Calculated properties

crystal; symmetry; theory; remark; mixing energy relative to SnGe5Se3Te3 and SnGe5Se3S3 in the Cm structure [meV per atom]
SnGe5Se3TeS2; Cm; DFT-HSE06; doubtful: it includes the strain energy of another functional's geometry; -9.813